First-principles data

When anatase-phase TiO$_{2}$(101) slab, bare at the start, after O → 2 Cl replacement at 5.2 O sites per nm² (A = 1.16 nm² per surface cell) is calculated with HSE06//r2SCAN+rVV10, the E$_{VBM}$ − E$_{vac}$ of the slab is -8.74 eV and the E$_{LUMO}$ − E$_{vac}$ of the slab is -6.08 eV. We ran r2SCAN+rVV10 on the (0001) face of β-Si$_{3}$N$_{4}$ (6.0 NH$_{2}$ + 6.0 NH per nm²) after adsorption of 1.3 HF per nm² (A = 1.50 nm² per surface cell) and found that its E$_{VBM}$ − E$_{vac}$ of the slab is -4.69 eV and its E$_{LUMO}$ − E$_{vac}$ of the slab is -0.72 eV. When a full inhibitor layer of 1-hexene (bound by BuCHCH2 + H* → C6H13*) on a-SiO$_{2}$ with an OH site density of 4.1 sites/nm² (1.45 nm² supercell, coverage of 3.4 molecules/nm²) is calculated with r2SCAN+rVV10 (remark: one patch of a glass that a learned potential made; the slab has a lower form; this layer may not form), the highest occupied state of the slab referenced to the vacuum level is -6.47 eV and the E$_{CBM}$ − E$_{vac}$ of the slab is -0.82 eV. When a neutral S atom on C's site in H-capped 4H-SiC(000$\bar{1}$) (lateral cell size 0.98 nm²) is calculated with r2SCAN+rVV10 (remark: includes a rearrangement of the surface; its k-points omit Γ, so the gap may be too wide), the highest occupied level of the slab (with S in the third atomic layer, relative to vacuum) is -1.77 eV, the lowest unoccupied level of the slab (with S in the third atomic layer, relative to vacuum) is -0.73 eV, the highest occupied level of the slab (with S in the fifth atomic layer, relative to vacuum) is -1.67 eV and the lowest unoccupied level of the slab (with S in the fifth atomic layer, relative to vacuum) is -0.93 eV. We ran HSE06//r2SCAN+rVV10 on Si(111) bearing one H per top Si atom, following adsorption of 1.7 H per nm² (A = 1.15 nm² per surface cell) (remark: a rebuilt layer, which a real surface needn't reach; r2SCAN+rVV10 missed its lab check on level shifts) and found that its E$_{VBM}$ − E$_{vac}$ of the slab is -5.31 eV and its E$_{LUMO}$ − E$_{vac}$ of the slab is -3.53 eV. When initially clean m-ZrO$_{2}$($\bar{1}$11) with an adsorbed HF density of 5.3 × 10¹⁴ cm⁻² (A = 1.33 nm² per surface cell) is calculated with HSE06//r2SCAN+rVV10 (remark: a rebuilt layer, which a real surface needn't reach), the E$_{VBM}$ − E$_{vac}$ of the slab is -7.63 eV and the E$_{LUMO}$ − E$_{vac}$ of the slab is -2.46 eV. When a slab of Si$_{0.5}$Ge$_{0.5}$(100)-(2×1) with each dimer atom's dangling bond saturated by one H and a further 3.3 O atoms adsorbed per nm² (A = 1.23 nm² per surface cell) is calculated with HSE06//r2SCAN+rVV10 (remark: a rebuilt layer, which a real surface needn't reach; one random arrangement of the alloy; r2SCAN+rVV10 missed its lab check on level shifts), the E$_{VBM}$ − E$_{vac}$ of the slab is -5.32 eV and the E$_{LUMO}$ − E$_{vac}$ of the slab is -3.33 eV. When a full inhibitor layer of ethanethiol (bound by EtSH + OH* → C2H5S* + H2O) on a-HfO$_{2}$ with an OH site density of 6.7 sites/nm² (1.19 nm² supercell, coverage of 3.3 molecules/nm²) is calculated with r2SCAN+rVV10 (remark: one patch of a glass that a learned potential made), the highest occupied state of the slab referenced to the vacuum level is -5.71 eV and the E$_{CBM}$ − E$_{vac}$ of the slab is -1.82 eV.